First-principles data

Pb2SSe, sheet, +2% uniaxial strain in its plane, at right angles to a shortest lattice vector, other dimensions held; HSE06@PBE; calculated min. direct gap 1.959 eV
tetragonal PbSnZr2O6 (P4/mmm, tetragonal); PBEsol (remark: doubtful); hole effective mass (harmonic mean over directions) 0.422 m_0
cubic MnCuSb (F-43m, cubic); CHGNet 0.3.0 (machine-learned potential) (remark: not the ground state); Hill-averaged shear modulus G_H 11.05 GPa; polycrystalline Young's modulus (Hill) 31.91 GPa; c11 109.0 GPa; c12 87.53 GPa; c44 11.27 GPa; polycrystalline Poisson's ratio ν (Hill average) 0.444
hexagonal Ni6GaSi2 (P-62m, hexagonal); WC; electronic density of states near the Fermi level (within about 0.2 eV) 0.564 states/eV per atom